Computed values

1. HfCl4/α-Al2O3(1-102) adsorption system, bare surface, coverage 0.82 per nm², intact: rev-vdW-DF2//r2SCAN+rVV10 (remark: not checked against measurements) E_ads (negative for stable adsorption) -3.17 eV
2. amorphous SiO2 after drying, with 1.4 free OH/nm² and exposed, strained Si centers, C atom (in CH3O; bonded to 3 H and O) of reacted SiPh(OMe)3 (split into C8H11O2Si (on O) and CH3O (on Si)), coverage 0.69 per nm²: PBEsol ΔSCF on r2SCAN+rVV10 geometries (remark: its lab check passed, but had no case like this; one small patch, and a learned potential made the glass; the surface is metastable, as it has a lower form; other products may be lower) carbon 1s ionisation energy referred to the adsorbate-free surface's vacuum level after calibration against a single measured line 291.49 eV
3. electron-impact fragmentation of LaCl3(AsH3) gas into the anion LaCl3⁻ and the cation AsH3⁺: CCSD(T)//ωB97X-D3(BJ) (remark: not checked against measurements) E_th (thermochemical, 0 K) 8.76 eV
4. fluorinated bixbyite In2O3(111) with 3.4 F/nm², top In atom (originally bonded to 3 O and 3 F) carrying 3 HCOO (the surface has 3 F fewer), 1.78 nm² cell: r2SCAN+rVV10 (remark: a state may be metastable) q_Bader(In) 1.96 e, combined Bader charge of the ligands -2.12 e, Δz of the In atom (positive outward) -0.09 Å, shortest In–surface bond length 2.09 Å, N_b(In–surface), remaining 3
5. electron-impact fragmentation of GeF3(NH2) gas into the anion GeF3⁻ and the cation NH2⁺: CCSD(T)//ωB97X-D3(BJ) (remark: not checked against measurements) E_th (thermochemical, 0 K) 11.35 eV
6. Si32P4O74 model of phosphosilicate glass with one phosphorus atom per eight silicon atoms, reaction Si-O + HBr → Si-Br + H-O of one molecule with one Si-O bond, at one 1.62 Å bond picked as typical, with the attacked Si bonded to 4 O, and the leaving O to 2 Si at an angle of 148° to the bond: PBE0-D3(BJ) on r2SCAN+rVV10 geometries (remark: not checked against measurements; the glass is a bond-switching model) ΔE(free molecule + empty glass → pre-reaction complex) 0.95 eV
7. interstitial-type H defect near the boundary of non-crystalline Al2O3 on non-crystalline InGa3Zn2O8, 1.5 Å into the amorphous InGa3Zn2O8 from interface 2, bonded to 1 O at charge +1, bonded to 1 Al + 1 Zn at charge -1: TASK (remark: one site in one model; shallow levels aren't counted) only stable charge state within the gap of amorphous InGa3Zn2O8 1 e
8. gas-phase reaction GaMe2(GeH3) → GaMe2 + GeH3: a collision-limit estimate on ωB97M-V//PBE0-D3(BJ) (remark: not checked against measurements) log10 of an upper bound on the high-pressure rate constant in s⁻¹ at 200 °C -13.6, log10 of an upper bound on the high-pressure rate constant in s⁻¹ at 300 °C -8.3, log10 of an upper bound on the high-pressure rate constant in s⁻¹ at 400 °C -4.6